K-Ni-Au-Pb compound K$_{4}$NiAu$_{6}$Pb$_{2}$ (R-3m); PBE; net magnetization: 0.00 Bohr magnetons per atom
ordered Al$_{0.5}$Ga$_{1.5}$O$_{3}$ (Cm); PBE+D3(BJ); CBM effective mass: 0.28 m_0